Computed values

crystal; symmetry; system; theory; shear modulus (at small strain) [GPa]
Al3 Nb1; #139; tI8 D0₂₂, shear loading on (110) toward [1-10], all other stresses relaxed; DFT-r2SCAN; 83
N1 Ti1; #225; sheared along [1-10] on (111), cell otherwise free to relax; DFT-r2SCAN; 223